DFT results

r2SCAN predicts that GaB₂NP₂ (space group P3m1) has a bulk modulus of 170 GPa. SevenNet-l3i5 (machine-learned potential) predicts that AgZnAsSe₄ (space group I4̄) has an elastic constant C44 of 12.62 GPa, a Poisson's ratio (Hill average) of 0.300, a longitudinal speed of sound in a polycrystal of 2.707 km/s, a transverse speed of sound in a polycrystal of 1.448 km/s and an elastic Debye temperature of 164.0 K. AM05 predicts that Sb6O8S (space group R-3) has a mean electron effective mass of 0.78 m_e. PBEsol predicts that CsNaGe₂H₆ (space group Pm) has a calculated band gap of 2.30 eV.